Computed values

bare W(110) slab, reaction [C2H6N]* + HfCpCl3 → Cl* + [C2H6N]Hf(C5H5)Cl2 (HfCpCl3 = trichloro(cyclopentadienyl)hafnium) at a full inhibitor layer of bis(dimethylamino)dimethylsilane (bound by SiMe2(NMe2)2 → SiC4H12N* + C2H6N*; 1.3 per nm²), A = 1.48 nm², P = 10 Pa by transition-state theory on r2SCAN+rVV10 (remark: not checked against measurements; a higher saddle may lie on the way; from a constrained structure, not a true saddle; the separated products may be too high; the top may be a constrained point on the way into the layer; with estimated vibrations) -> base-10 logarithm of the per-site net rate in s⁻¹ at 150 °C, assuming no competing reactions -18.7, base-10 logarithm of the per-site net rate in s⁻¹ at 250 °C, assuming no competing reactions -15.5, base-10 logarithm of the per-site net rate in s⁻¹ at 350 °C, assuming no competing reactions -13.3